{"compound": "amorphous In-Ga-O with In:Ga = 3:1", "system": "O atom (neighbours In at 2.04 Å (which has 5 O), In at 2.13 Å (6 O), In at 2.14 Å (6 O), Ga at 2.34 Å (4 O); 2.54 Å from the defect) at an O vacancy holding two H (charge 0; as two H on metals; the missing O was bonded to 1 In and 2 Ga; nearest metals Ga at 1.9 Å, Ga at 2.0 Å, In at 2.3 Å, In at 3.2 Å and Ga at 3.2 Å)", "method": "r2SCAN ΔSCF", "remark": "not checked against measurements; a learned potential made the glass", "O 1s core-level shift (CLS) from the mean O binding energy in the pristine film [eV]": -0.12}
{"compound": "Si(111) surface with each topmost Si atom bonded to one H atom", "system": "etch step (*Si)3Si• + SF6(g) → (*Si)3SiF + SF5(g) (the dangling bond taking F from SF6), 1.15 nm² cell", "method": "r2SCAN+rVV10", "remark": "not checked against measurements", "reactant adsorption energy (negative if bound) [eV]": -0.19, "energy of the separated products relative to the separated reactants [eV]": -1.52, "relative energy of the adsorbed product state (separated reactants = 0) [eV]": -1.78, "E_des of the gaseous product [eV]": 0.26}
{"compound": "gaseous BMe2(CH2tBu)", "system": "name: dimethyl(neopentyl)borane", "method": "ωB97M-V without VV10//ωB97X-D3(BJ)", "dipole moment [D]": 0.13}
{"compound": "amorphous In-Zn-O with In:Zn = 1:1", "system": "O atom (bonded to 2 In and 2 Zn; 3.10 Å from the defect) at interstitial H (charge -1; as H on metal; nearest metals Zn at 1.7 Å, In at 1.8 Å, Zn at 2.5 Å, In at 2.8 Å and Zn at 3.3 Å)", "method": "r²SCAN", "remark": "such values missed their lab check; a learned potential made the glass; usually not the lowest form at this charge", "¹⁷O quadrupolar coupling constant C_Q [MHz]": -2.02, "EFG asymmetry parameter η": 0.75}